{"compound": "Fe6CoNi3", "space_group": "Amm2", "method": "DFT-PBEsol", "formation energy [eV/atom]": 0.00}
{"compound": "ordered In₀.₃₇₅Ga₀.₃₇₅Al₀.₂₅As", "space_group": "#160", "method": "DFT-PBEsol", "formation energy [eV/atom]": -0.27}
{"compound": "ordered In₀.₅Al₀.₅P₀.₁₂₅As₀.₈₇₅", "space_group": "#160", "method": "PET-MAD-S 1.6 (machine-learned potential)", "formation energy [eV/atom]": -0.48}
{"compound": "ordered LaNiAs₀.₅Sb₀.₂₅P₀.₂₅", "space_group": "#44", "method": "optB86b-vdW", "remark": "doubtful: it includes the strain energy of another functional's geometry", "formation energy [eV/atom]": -1.07}